Simulation summary

In-Ga-Zn oxide (amorphous, 5:1:3 metal atomic ratio), O atom (bonded to 4 In at 2.09 to 2.26 Å), quenched, defect-free, sample ID 1 by LAK on r2SCAN geometries (remark: such values missed their lab check; a learned potential made the glass) -> ¹⁷O quadrupole coupling C_Q (eQV_zz/h) -2.06 MHz
2H-MoS₂ in P6₃/mmc, #194, As atom occupying a Mo lattice site by r2SCAN+rVV10 -> Q_Bader(As), q = 0 0.95 e, Q_Bader(As), q = -1 0.89 e, Q_Bader(As), q = -2 0.92 e